trigonal K2BaMnV2O8 in No. 164 was studied in r²SCAN+U (remark: the magnetic order is undecided), where its net spin moment equals 0.36 μB/atom.
Within PBE, orthorhombic TiMoB2 in No. 38 is found to have a net spin moment of 0.00 μB/atom.
tetragonal NaLiS in No. 129 was studied in r²SCAN+rVV10, where its net spin moment equals 0.00 μB/atom.
Within r2SCAN, B2 ScAs is found to have a net spin moment of 0.00 μB/atom.
Within r2SCAN, tetragonal AgZn2InTe4 in No. 121 is found to have a net spin moment of 0.00 μB/atom.
monoclinic Y2VO5 in No. 15 was studied in r²SCAN+U (remark: the magnetic order is undecided), where its net spin moment equals 0.00 μB/atom.
Within HSE06, rhombohedral LiAgLu2Te4 in No. 160 is found to have a net spin moment of 0.00 μB/atom.
orthorhombic NaNi2GeO6 in No. 63 was studied in r²SCAN+rVV10 (remark: the magnetic order is undecided), where its net spin moment equals 0.00 μB/atom.
orthorhombic Co3GeSi2 in No. 26 was studied in r2SCAN, where its net spin moment equals 0.00 μB/atom.
Within r²SCAN+U, orthorhombic Mo7O(P2O7)6 in No. 38 is found to have a net spin moment of 0.26 μB/atom.
tetragonal Sr2FeN2 in No. 139 was studied in r2SCAN, where its net spin moment equals 0.44 μB/atom.
monoclinic KFe(SO4)2 in No. 12 was studied in r2SCAN, where its net spin moment equals 0.00 μB/atom.
Within r2SCAN, trigonal Rb2PtF6 in No. 164 is found to have a net spin moment of 0.00 μB/atom.
Within r2SCAN, tetragonal W2AlSi3 in No. 99 is found to have a net spin moment of 0.00 μB/atom.
tetragonal Zr2As in No. 129 was studied in r2SCAN, where its net spin moment equals 0.00 μB/atom.
hexagonal Hf5ZnSb3 in No. 193 was studied in r2SCAN, where its net spin moment equals 0.00 μB/atom.
RbCr2SbTe2 in P63/mmc was studied in r²SCAN+rVV10, where its net spin moment equals 0.00 μB/atom.
Within r2SCAN, tetragonal Ni9H in No. 139 (remark: the magnetic order is undecided) is found to have a net spin moment of 0.61 μB/atom.
Within r²SCAN+rVV10, tetragonal NaMnSb in No. 129 is found to have a net spin moment of 0.00 μB/atom.
Within PBE, orthorhombic SrYbSc2O5 in No. 63 is found to have a net spin moment of 0.00 μB/atom.
SiB2O5 in Cc was studied in r2SCAN, where its net spin moment equals 0.00 μB/atom.
Within r²SCAN+rVV10, tetragonal LaPtBr in No. 129 is found to have a net spin moment of 0.00 μB/atom.
Within r2SCAN, trigonal Lu2Zr2N in No. 164 is found to have a net spin moment of 0.21 μB/atom.
Within r²SCAN+rVV10, trigonal BiPoCl in No. 156 is found to have a net spin moment of 0.00 μB/atom.
NaCl-type SrO was studied in PBE0, where its net spin moment equals 0.00 μB/atom.
Within r2SCAN, MnRhBi in F-43m is found to have a net spin moment of 0.00 μB/atom.
orthorhombic Rb2PdAs2 in No. 63 was studied in PBE, where its net spin moment equals 0.00 μB/atom.
Ba3MgBi2 in P4/mmm was studied in PBE, where its net spin moment equals 0.00 μB/atom.
Within r²SCAN+U, LiVSi2O6 pyroxene is found to have a net spin moment of 0.00 μB/atom.
orthorhombic La2MoO6 in No. 68 was studied in r2SCAN, where its net spin moment equals 0.00 μB/atom.
cubic Co3Ga in No. 225 was studied in r2SCAN, where its net spin moment equals 1.25 μB/atom.
tetragonal K2NbI4F2 in No. 139 was studied in r²SCAN+rVV10, where its net spin moment equals 0.00 μB/atom.